Calculated properties

the RPA on the volume (on r2SCAN's orbitals) predicts that Mg3O(OH)4 (P-3m1) has a volume in the random-phase approximation of 8.35 A^3/atom.
r2SCAN+U predicts that RbFeSi2O6 (C2/c) has a ρ of 4.09 g/cm³ and an energy above the lowest-energy combination of other phases of 80 meV/atom.
r2SCAN+rVV10 gives SrICl (Pnma, no. 62) a magnetic moment of 0.00 μB per atom.
r2SCAN+rVV10 gives the (301) surface of Y2SeS2 (Pnma, no. 62) a specific surface energy of 0.86 J/m2.